Calculated properties

PET-OMat-S (machine-learned potential) predicts that orthorhombic Rh2Ta(010) surface (space group Cmmm, #65) (6.0 Å slab) has a surface formation energy of 2.66 J/m^2.
EAM (force field) predicts that tetragonal Pd4Ti(110) surface (space group I4/m, #87) (13.1 Å slab) has a surface formation energy of 1.75 J/m^2.
HSE12 gives orthorhombic NiCs2Po2(010) surface (space group Immm, #71) (12.6 Å slab) (remark: doubtful: it includes the strain energy of another functional's geometry) a surface formation energy of 0.33 J/m^2.
DFT (PBEsol) gives hexagonal Zn3Au3Ca(0001) surface (space group P6_3/m, #176) (8.4 Å slab) a surface formation energy of 0.97 J/m^2.
rVV10 gives tetragonal SnGaPt2Ca(101) surface (space group P4/nmm, #129) (7.9 Å slab) (remark: doubtful: it includes the strain energy of another functional's geometry) a surface formation energy of 0.94 J/m^2.
DFT (PBEsol) predicts that orthorhombic AlZn5Sr6(010) surface (space group Cmmm, #65) (16.2 Å slab) has a surface formation energy of 0.58 J/m^2.
DFT (LDA) predicts that rhombohedral Al4CuNi2(11-20) surface (space group R3m, #160) (4.1 Å slab) (remark: doubtful: it includes the strain energy of another functional's geometry) has a surface formation energy of 1.71 J/m^2.
PET-OMat-S (machine-learned potential) gives the (001) surface of Ni4AgS8 (space group F-43m) (9.6 Å film) a surface formation energy of 0.27 J/m^2.